Simulation summary

an isolated pair of neutral Fe and Hf atoms, lowest electronic state found, head-on collision, by centre-of-mass energy by scalar-relativistic PBE0 (remark: not checked against measurements) → classical turning point at 300 eV 0.833 Å, classical turning point at 1000 eV 0.632 Å, classical turning point at 3000 eV 0.4583 Å